First-principles data

MgNi2 (space group Fd-3m) by EAM (force field) -> bulk modulus 127 GPa
SrCu2SiS4 (space group I-42m) by r²SCAN -> onset of strong absorption (10 per μm) 2.830 eV, reflectance at 589 nm 22.96 %, refractive index at 589 nm 2.840, extinction coefficient at 589 nm 0.005, refractive index at 193 nm 2.651, extinction coefficient at 193 nm 1.542
Rh4CoSi2 (space group R-3m), ↑↑ spin arrangement by optB86b-vdW -> magnetic moment 0.31 μB/atom
TiPt3SiGe (space group P-6m2) by PBEsol -> magnetic moment 0.08 μB/atom
La4ScSbSe2 (space group P2/m), lattice fixed to that of La4BiSbSe2 by SevenNet-l3i5 (machine-learned potential) -> bulk modulus 40 GPa
Bi7SbTe12 (space group Pm) by PBEsol+D3 (remark: doubtful: it includes the strain energy of another functional's geometry) -> formation energy -0.14 eV/atom
Ca2CoO3Br (space group P4/nmm) by HISS -> calculated band gap 3.74 eV
tantalum digermanide (space group P6_222) by r²SCAN -> density of states within about 0.2 eV of the Fermi level 0.347 states/eV per atom
Ga4Al2P3As3 (space group Pm) by r²SCAN+D3(BJ) -> hole mass (harmonic mean over directions) 0.216 m_e
Mo3Pd2 (space group I4/mmm) by PBEsol+SOC -> volume 14.9 Å³/atom
HfTaRu2O8 (space group C2/m) by HSE06 -> magnetic moment 0.25 μB/atom
Sc6ZnS2 (space group P-62m), P-62m chemical order, 0% hetero-pairs by r²SCAN -> lattice constant a 7.319 Å, lattice constant c 3.709 Å, density 3.853 g/cm³, mean distance to the nearest neighbour 2.767 Å
HfZr2CrC4 (space group P-1), P-1 ordered phase by r²SCAN -> magnetic moment 0.24 μB/atom
TiPdSi (space group Pnma) by MACE-MPA-0 (machine-learned potential) -> bulk modulus 162 GPa
Re5FeCo4 (space group P4/mmm) by PBEsol (remark: doubtful) -> volume 12.4 Å³/atom
Ti8MoWIr6 (space group I4/mmm) by vdW-DF3-opt1 -> density of states within about 0.4 eV of the Fermi level 0.888 states/eV per atom
C10H14O4Pt (space group P-1), at a pressure of 4 GPa by mBJ (remark: doubtful) -> electron effective mass 3.72 m_e
La2YIn3S6 (space group C2/m) by r²SCAN -> density 4.480 g/cm³, mean distance to the nearest neighbour 2.894 Å, lattice constant a 7.216 Å, lattice constant b 12.48 Å, lattice constant c 7.812 Å, β of the conventional cell 107.8 °
Sb2CrO2S3 (space group I4/mmm), ferromagnetically ordered by PBEsol -> lattice constant a 3.592 Å, lattice constant c 19.32 Å, density 5.644 g/cm³, mean distance to the nearest neighbour 2.284 Å
C26H10N4 (space group P-1), at a pressure of 4 GPa by r²SCAN+D3(BJ) -> lowest optical phonon at the zone centre (negative if imaginary) 58.20 cm⁻¹
HgZn4Te5 (space group R3m), uniaxial strain ε = -1% along [0001] by PBEsol -> hole mass (harmonic mean over directions) 0.153 m_e, energy relative to the unstrained cell 0.707 meV/atom, uniaxial stress, positive in tension -0.736 GPa
Zn4S2SeTe (space group Pm) by Stillinger-Weber (force field) -> shear modulus (Hill average) 35.46 GPa, Young's modulus (Hill average) 93.44 GPa, Poisson's ratio (Hill average) 0.318, longitudinal speed of sound in a polycrystal 5.242 km/s, transverse speed of sound in a polycrystal 2.710 km/s, elastic Debye temperature 318.2 K
PtCu3 (space group Pm-3m), uniaxial strain ε = +3% along [110] by PBEsol (remark: doubtful) -> mean Fermi velocity 5.295 10⁵ m/s
Al5InSb2As4 (space group P3m1) by DD-RSH-CAM -> calculated band gap 1.12 eV